* TaNb4C5 (Immm), (105) surface: r²SCAN work function 3.6 eV
* Heusler Fe2VAl, (331) surface plane, non-spin-polarized: r²SCAN surface energy 3.6 J/m2
* Ni2Pd6CuAu3Al6 (Amm2): r²SCAN bulk modulus 166 GPa
* MoReO6 (Fm-3m): r²SCAN formation energy -1.9 eV/atom
* CoZn3 (I4/mmm): r2SCAN+rVV10 density 8.44 g/cm³, energy above competing phases 32 meV/atom, cohesive energy 2.55 eV/atom, states at Fermi level 0.13 per eV per atom
* LiTeO3 (R3), Sb_Te center: the study of a defect (r2SCAN+rVV10, against HSE06's band edges) dopant's formation energy in mid-gap 0.22 eV
* RhSn (P6/mmm), (0001) surface plane: r²SCAN surface energy 1.3 J/m2
* Na2Lu4Si8PN17 (Cm): r²SCAN bulk modulus 183 GPa
* MgSe (Cmc21): r²SCAN formation energy -1.4 eV/atom; vs observed: MgSe (phase not stated): formation enthalpy -65.2 kcal/mol (298 K)
* Na3CuGa4Si8O24 (P2), (001) surface plane: r²SCAN surface energy 1.1 J/m2
* cubic Rb2Se: HSE06 calculated band gap 2.7 eV
* CdPd2Te6 (C2/m): r2SCAN+rVV10 volume 26 Å³/atom
* SmAcO2I2 (Pmma): r²SCAN bulk modulus 23 GPa
* Ca2IrPd7Al2 (Pmmm): r²SCAN bulk modulus 126 GPa
* W2Te3Se (Pm): r2SCAN+rVV10 (remark: another defect is cheaper) energy of the cheapest swap of two unlike atoms 5.16 eV
* Ca6NiCu5As6 (P-62m): HSE06 density 4.92 g/cm³, energy above competing phases 12 meV/atom